DFT (r2SCAN) predicts that Mo self-diffusion along the Σ3 (112)[1-10] symmetric tilt grain boundary in bcc Mo (remark: this method missed its lab check; may depend on the cell's width) has an activation energy in the easiest direction minus the bulk value of -0.60 eV.